amorphous InGaZnO4 of low density (5.24 g/cm³), O atom (bonded to 1 In, 1 Ga and 1 Zn; 3.68 Å from the defect) at an O vacancy holding two H (charge +2; as one H on metal and a hydroxyl; the missing O was bonded to 2 Ga and 1 Zn; nearest metals Ga at 1.9 Å, Ga at 1.9 Å, Zn at 2.6 Å, In at 3.6 Å and Ga at 3.8 Å) | HSE06 on r2SCAN geometries (remark: such values missed their lab check; a learned potential made the glass) | ¹⁷O quadrupolar coupling constant C_Q 6.68 MHz